Calculated properties

[r2SCAN+D3(BJ)] K2CdGeSe4 (I-42m), (100) surface, 7.9 Å film (remark: doubtful: it includes the strain energy of another functional's geometry): surface energy σ = 0.36 J m⁻²
[MACE-MPA-0+D3(BJ) (machine-learned potential)] KCaSbI6 (P312), (11-20) surface, 15.7 Å film: surface energy σ = 0.23 J m⁻²
[HSE12s] BaPt2Zn2 (I4/mmm), (100) surface plane, 10.8 Å thick film (remark: doubtful: it includes the strain energy of another functional's geometry): surface energy σ = 0.88 J m⁻²
[HSE] PtPd2Al (I4/mcm), (101) surface plane, 11.1 Å thick film (remark: doubtful: it includes the strain energy of another functional's geometry): surface energy σ = 1.53 J m⁻²
[GGA-PBEsol] hexagonal Ti3Sn, (10-10) surface plane, 5.1 Å thick film: surface energy σ = 1.72 J m⁻²
[r²SCAN] U2CrN3 (Immm), (010) surface plane, 3.7 Å thick film (remark: doubtful: it includes the strain energy of another functional's geometry): surface energy σ = 1.75 J m⁻²
[r²SCAN] Ba3Al2Ge2 (Immm), (100) surface plane, 6.5 Å thick film: surface energy σ = 0.77 J m⁻²
[HSE] SrZn2In (R3m), (11-20) surface plane, 6.6 Å thick film (remark: doubtful: it includes the strain energy of another functional's geometry): surface energy σ = 0.67 J m⁻²